DFT results

P3m1 CuScS2(11-20) on I-42d CuAlS2(110) | r2SCAN+rVV10 with HSE06 band edges | valence band offset ΔE<sub>v</sub> (positive if lower in CuAlS<sub>2</sub>) 0.355 eV | conduction band offset ΔE<sub>c</sub> (positive if lower in CuAlS<sub>2</sub>) -0.931 eV
R-3m Ge4As2Te7(0001) on Fm-3m Rb2O(111) | r2SCAN+rVV10 with HSE06 band edges | valence band offset ΔE<sub>v</sub> (positive if lower in Rb<sub>2</sub>O) 0.299 eV
hexagonal K<sub>3</sub>P(10-10)/tetragonal CuInS<sub>2</sub>(103) stack | r2SCAN+rVV10 with HSE06 band edges | valence band offset ΔE<sub>v</sub> (positive if lower in CuInS<sub>2</sub>) 0.924 eV | conduction band offset ΔE<sub>c</sub> (positive if lower in CuInS<sub>2</sub>) 0.609 eV
tetragonal PdSe(110)/tetragonal CuInSe<sub>2</sub>(101) stack | r2SCAN+rVV10 with HSE06 band edges | valence band offset ΔE<sub>v</sub> (positive if lower in CuInSe<sub>2</sub>) -0.104 eV | conduction band offset ΔE<sub>c</sub> (positive if lower in CuInSe<sub>2</sub>) 0.0630 eV
Pm-3m RbHgF3(100) on Fd-3m Ge(100) | r2SCAN+rVV10 with HSE06 band edges | valence band offset ΔE<sub>v</sub> (positive if lower in Ge) -2.41 eV | conduction band offset ΔE<sub>c</sub> (positive if lower in Ge) -0.854 eV
antifluorite Na<sub>2</sub>O(110)/cubic GaP(110) stack | r2SCAN+rVV10 with HSE06 band edges | valence band offset ΔE<sub>v</sub> (positive if lower in GaP) -2.65 eV | conduction band offset ΔE<sub>c</sub> (positive if lower in GaP) -1.27 eV
I4/mcm SrS2(100) on P2/c YTaO4(11-1) | r2SCAN+rVV10 with HSE06 band edges | valence band offset ΔE<sub>v</sub> (positive if lower in YTaO<sub>4</sub>) 3.48 eV | conduction band offset ΔE<sub>c</sub> (positive if lower in YTaO<sub>4</sub>) 0.219 eV
film of 1:2 ordered perovskite Ba3MgNb2O9(11-20) on cubic K2PtCl6(110) | r2SCAN+rVV10 with HSE06 band edges | valence band offset ΔE<sub>v</sub> (positive if lower in K<sub>2</sub>PtCl<sub>6</sub>) 0.963 eV | conduction band offset ΔE<sub>c</sub> (positive if lower in K<sub>2</sub>PtCl<sub>6</sub>) 2.30 eV
orthorhombic Ag<sub>5</sub>SbS<sub>4</sub>(010)/rhombohedral Sb<sub>2</sub>Te<sub>3</sub>(0001) stack, fit 2 | r2SCAN+rVV10 with HSE06 band edges | valence band offset ΔE<sub>v</sub> (positive if lower in Sb<sub>2</sub>Te<sub>3</sub>) -1.30 eV | conduction band offset ΔE<sub>c</sub> (positive if lower in Sb<sub>2</sub>Te<sub>3</sub>) -0.0350 eV
F-43m TiCoSb(110) on R-3m BaGeF6(01-12) | r2SCAN+rVV10 with HSE06 band edges | valence band offset ΔE<sub>v</sub> (positive if lower in BaGeF<sub>6</sub>) 6.42 eV | conduction band offset ΔE<sub>c</sub> (positive if lower in BaGeF<sub>6</sub>) -0.736 eV
cubic PbSe(100)/cubic NaF(100) stack, fit 2 | r2SCAN+rVV10 with HSE06 band edges | valence band offset ΔE<sub>v</sub> (positive if lower in NaF) 4.41 eV | conduction band offset ΔE<sub>c</sub> (positive if lower in NaF) -4.11 eV
hexagonal BN(0001)/rhombohedral GaF<sub>3</sub>(0001) stack | r2SCAN+rVV10 with HSE06 band edges | valence band offset ΔE<sub>v</sub> (positive if lower in GaF<sub>3</sub>) 7.15 eV | conduction band offset ΔE<sub>c</sub> (positive if lower in GaF<sub>3</sub>) 4.91 eV
cubic NaBr(100)/cubic PbSe(100) stack | r2SCAN+rVV10 with HSE06 band edges | valence band offset ΔE<sub>v</sub> (positive if lower in PbSe) -2.79 eV | conduction band offset ΔE<sub>c</sub> (positive if lower in PbSe) 2.24 eV
R-3c InF3(01-12) on F-43m ZnSe(110) | r2SCAN+rVV10 with HSE06 band edges | valence band offset ΔE<sub>v</sub> (positive if lower in ZnSe) -4.62 eV | conduction band offset ΔE<sub>c</sub> (positive if lower in ZnSe) -0.521 eV
rhombohedral Ca<sub>2</sub>PI(0001)/cubic Rb<sub>2</sub>SnCl<sub>6</sub>(111) stack | r2SCAN+rVV10 with HSE06 band edges | valence band offset ΔE<sub>v</sub> (positive if lower in Rb<sub>2</sub>SnCl<sub>6</sub>) 2.56 eV | conduction band offset ΔE<sub>c</sub> (positive if lower in Rb<sub>2</sub>SnCl<sub>6</sub>) 1.11 eV
tetragonal Ca<sub>2</sub>ZnN<sub>2</sub>(001)/monoclinic TaON(100) stack | r2SCAN+rVV10 with HSE06 band edges | valence band offset ΔE<sub>v</sub> (positive if lower in TaON) 2.24 eV | conduction band offset ΔE<sub>c</sub> (positive if lower in TaON) 0.761 eV
cubic PbS(100)/rhombohedral TlBiS<sub>2</sub>(10-14) stack | r2SCAN+rVV10 with HSE06 band edges | valence band offset ΔE<sub>v</sub> (positive if lower in TlBiS<sub>2</sub>) 0.0509 eV | conduction band offset ΔE<sub>c</sub> (positive if lower in TlBiS<sub>2</sub>) 0.0976 eV
Fm-3m NaCl(110) on P2/c GdTaO4(001) | r2SCAN+rVV10 with HSE06 band edges (remark: 4f levels left out) | valence band offset ΔE<sub>v</sub> (positive if lower in GdTaO<sub>4</sub>) -0.120 eV | conduction band offset ΔE<sub>c</sub> (positive if lower in GdTaO<sub>4</sub>) 0.963 eV
cubic CsH(100)/orthorhombic K<sub>2</sub>S<sub>3</sub>(110) stack | r2SCAN+rVV10 with HSE06 band edges | valence band offset ΔE<sub>v</sub> (positive if lower in K<sub>2</sub>S<sub>3</sub>) 0.688 eV | conduction band offset ΔE<sub>c</sub> (positive if lower in K<sub>2</sub>S<sub>3</sub>) 1.54 eV
tetragonal Ba<sub>3</sub>In<sub>2</sub>O<sub>6</sub>(001)/hexagonal LaSeF(10-14) stack, fit 2 | r2SCAN+rVV10 with HSE06 band edges | valence band offset ΔE<sub>v</sub> (positive if lower in LaSeF) -1.19 eV | conduction band offset ΔE<sub>c</sub> (positive if lower in LaSeF) -1.52 eV
tetragonal PbTiO<sub>3</sub>(100)/hexagonal ZnS(10-10) [4H polytype] stack | r2SCAN+rVV10 with HSE06 band edges | valence band offset ΔE<sub>v</sub> (positive if lower in ZnS) -0.457 eV | conduction band offset ΔE<sub>c</sub> (positive if lower in ZnS) -1.04 eV
rhombohedral CuAlO<sub>2</sub>(01-12)/cubic AlAs(110) stack | r2SCAN+rVV10 with HSE06 band edges | valence band offset ΔE<sub>v</sub> (positive if lower in AlAs) -0.755 eV | conduction band offset ΔE<sub>c</sub> (positive if lower in AlAs) 0.762 eV
orthorhombic ZnSb(001)/orthorhombic Bi<sub>2</sub>O<sub>2</sub>S(110) stack | r2SCAN+rVV10 with HSE06 band edges | valence band offset ΔE<sub>v</sub> (positive if lower in Bi<sub>2</sub>O<sub>2</sub>S) 1.87 eV | conduction band offset ΔE<sub>c</sub> (positive if lower in Bi<sub>2</sub>O<sub>2</sub>S) 1.19 eV
orthorhombic Ca<sub>2</sub>Si(100)/trirutile MgTa<sub>2</sub>O<sub>6</sub>(100) stack | r2SCAN+rVV10 with HSE06 band edges | valence band offset ΔE<sub>v</sub> (positive if lower in MgTa<sub>2</sub>O<sub>6</sub>) 4.41 eV | conduction band offset ΔE<sub>c</sub> (positive if lower in MgTa<sub>2</sub>O<sub>6</sub>) 0.646 eV
Fm-3m SrS(100) on Ia-3 Sc2O3(100) | r2SCAN+rVV10 with HSE06 band edges | valence band offset ΔE<sub>v</sub> (positive if lower in Sc<sub>2</sub>O<sub>3</sub>) 1.77 eV | conduction band offset ΔE<sub>c</sub> (positive if lower in Sc<sub>2</sub>O<sub>3</sub>) -0.494 eV
monoclinic HfO<sub>2</sub>(11-1)/monoclinic Y<sub>2</sub>SiO<sub>5</sub>(10-1) stack | r2SCAN+rVV10 with HSE06 band edges | valence band offset ΔE<sub>v</sub> (positive if lower in Y<sub>2</sub>SiO<sub>5</sub>) 0.464 eV | conduction band offset ΔE<sub>c</sub> (positive if lower in Y<sub>2</sub>SiO<sub>5</sub>) -0.431 eV
rhombohedral CsICl<sub>2</sub>(01-12)/monoclinic BaBiO<sub>3</sub>(001) stack, fit 2 | r2SCAN+rVV10 with HSE06 band edges | valence band offset ΔE<sub>v</sub> (positive if lower in BaBiO<sub>3</sub>) -1.05 eV | conduction band offset ΔE<sub>c</sub> (positive if lower in BaBiO<sub>3</sub>) 1.57 eV
orthorhombic GeSe(100)/trigonal HfS<sub>2</sub>(0001) stack | r2SCAN+rVV10 with HSE06 band edges | valence band offset ΔE<sub>v</sub> (positive if lower in HfS<sub>2</sub>) 1.28 eV | conduction band offset ΔE<sub>c</sub> (positive if lower in HfS<sub>2</sub>) 0.762 eV
cubic CaS(100)/tetragonal BaSrTi<sub>2</sub>O<sub>6</sub>(110) [perovskite (100)] stack | r2SCAN+rVV10 with HSE06 band edges | valence band offset ΔE<sub>v</sub> (positive if lower in BaSrTi<sub>2</sub>O<sub>6</sub>) 1.89 eV | conduction band offset ΔE<sub>c</sub> (positive if lower in BaSrTi<sub>2</sub>O<sub>6</sub>) 1.98 eV
tetragonal ZrO<sub>2</sub>(100)/pyrite-type RuTe<sub>2</sub>(110) stack | r2SCAN+rVV10 with HSE06 band edges | valence band offset ΔE<sub>v</sub> (positive if lower in RuTe<sub>2</sub>) -2.45 eV | conduction band offset ΔE<sub>c</sub> (positive if lower in RuTe<sub>2</sub>) 2.54 eV
hexagonal CaP(10-10)/cubic SiGe(110) stack | r2SCAN+rVV10 with HSE06 band edges | valence band offset ΔE<sub>v</sub> (positive if lower in SiGe) -0.514 eV | conduction band offset ΔE<sub>c</sub> (positive if lower in SiGe) -0.496 eV
cubic ZnS(110)/rhombohedral Bi<sub>2</sub>Te<sub>3</sub>(0001) stack | r2SCAN+rVV10 with HSE06 band edges | valence band offset ΔE<sub>v</sub> (positive if lower in Bi<sub>2</sub>Te<sub>3</sub>) -1.05 eV | conduction band offset ΔE<sub>c</sub> (positive if lower in Bi<sub>2</sub>Te<sub>3</sub>) 2.10 eV